Calculated properties

compound & space group & method & remark & mixing energy relative to Pd3AgCu4In4 and Pd3AgAu4In4 in the P3m1 structure [meV atom⁻¹] \\
\hline
trigonal In4Au3CuAgPd3 & P3m1, trigonal & AM05 & doubtful: it includes the strain energy of another functional's geometry & -7.146 \\